Computed values

YInSe3 [P3m1] was studied in r2SCAN+rVV10, where its effective mass of holes in the a–b plane equals 0.75 m_0 and its effective hole mass along the crystallographic c axis equals 4.2 m_0.

CaIrZnSi2 [I-4m2] was studied in DFT (r2SCAN), where its ε_1 at 633 nm equals -1.6 and its absorptive part ε_2 of the complex permittivity for 633 nm light equals 9.7.

Within r2SCAN+rVV10, CsTlSnS3 [P-1] is found to have an average volume per atom of 32.1 Å^3/atom.

Zr3ZnAl2 [P4/mmm] was studied in DFT (r2SCAN), where its 4d-projected electron count per Zr site in the occupied bands equals 3.3, its Zr 4d-band center vs. E_F (occupied states) equals -1.76 eV, its 3d-projected electron count per Zn site in the occupied bands equals 9.9, its Zn 3d-band center vs. E_F (occupied states) equals -7.28 eV, its 3p-projected electron count per Al site in the occupied bands equals 2.2 and its Al 3p-band center vs. E_F (occupied states) equals -2.73 eV.

Within r2SCAN+rVV10, KNa2GaI4 [P2/m] is found to have a formation energy of -1.21 eV atom⁻¹.

Within DFT (r2SCAN), TiMo3Ga2C2 [P3m1] is found to have a mean imaginary dielectric constant ε₂ due to interband transitions at wavelengths of 800 to 2500 nm of 32.

Within DFT (r2SCAN), Ni5PdCu6 [Immm] is found to have an average volume per atom of 11.3 Å^3/atom.

Within r2SCAN+rVV10, NaBiCd2Cl8 [P2/m] is found to have a formation energy of -1.46 eV atom⁻¹.